{"formula": "rhombohedral Pb3I4Br2", "sg": "#166", "case": "Pb-site Bi", "xc": "the study of a defect (r2SCAN+rVV10, against HSE06's band edges)", "defect's formation energy in mid-gap, under the growth that favours it [eV]": 0.84}
{"formula": "cubic KNa2Sb", "sg": "#225", "case": "H interstitial", "xc": "the study of a defect (r2SCAN, against HSE06's band edges)", "defect's formation energy in mid-gap, under the growth that favours it [eV]": 1.51}
{"formula": "NaCaAs", "sg": "F-43m", "case": "interstitial H", "xc": "the study of a defect (r2SCAN+rVV10, against HSE06's band edges)", "defect's formation energy in mid-gap, under the growth that favours it [eV]": 1.25}
{"formula": "cubic Ho2MgSe4", "sg": "#227", "case": "Ho-site Ca", "xc": "the study of a defect (r2SCAN+rVV10, against HSE06's band edges, with one trapped carrier's self-interaction removed)", "defect's formation energy in mid-gap, under the growth that favours it [eV]": 0.61}
{"formula": "orthorhombic lutetium sesquisulfide (Lu2S3)", "sg": "#62", "case": "H interstitial", "xc": "the study of a defect (r2SCAN, against HSE06's band edges)", "defect's formation energy in mid-gap, under the growth that favours it [eV]": 0.92}
{"formula": "tetragonal Be3Te2Br2", "sg": "#122", "case": "Be-site Li", "xc": "the study of a defect (r2SCAN+rVV10, against HSE06's band edges, with one trapped carrier's self-interaction removed)", "defect's formation energy in mid-gap, under the growth that favours it [eV]": 0.10}
{"formula": "rhombohedral strontium nitride iodide (Sr2NI)", "sg": "#166", "case": "I-site Te", "xc": "the study of a defect (r2SCAN+rVV10, against HSE06's band edges)", "defect's formation energy in mid-gap, under the growth that favours it [eV]": 1.14, "peak of the defect's emission [eV]": 1.97}
{"formula": "Li3AlTe3", "sg": "C2221", "case": "Li vacancy", "xc": "the study of a defect (r2SCAN+rVV10, against HSE06's band edges, with one trapped carrier's self-interaction removed)", "defect's formation energy in mid-gap, under the growth that favours it [eV]": -0.33}